Calculated properties

bilayer of H-MoSTe (S-Mo-Te from the bottom) on H-MoSTe (Te-Mo-S from the bottom) in AbA AcA stacking, stacking notation starts at the bottom, capitals mark anions | HSE06-D3(BJ) on r2SCAN+rVV10 geometries (remark: not checked against measurements; sensitive to the layer spacing, which this method didn't relax) | energy measured from that of the AbA BaB registry 119.34 meV per unit cell